DFT results

* V₂ZnCu (space group P4mm, tetragonal): PET-MAD-S 1.6 (machine-learned potential) Hill-averaged shear modulus G_H 56.66 GPa, E_VRH 150.4 GPa, elastic constant C11 190.9 GPa, elastic constant C12 153.7 GPa, elastic constant C13 101.4 GPa, elastic constant C33 216.3 GPa
* In₅GaP₄Sb₂ (space group C222, orthorhombic): SG4 Hill-averaged shear modulus G_H 26.17 GPa, E_VRH 68.38 GPa, VRH Poisson's ratio 0.307, H_V (empirical estimate) 3.951 GPa, longitudinal sound speed in the polycrystalline material 4.258 km s⁻¹, speed of sound (shear waves, polycrystal) 2.249 km s⁻¹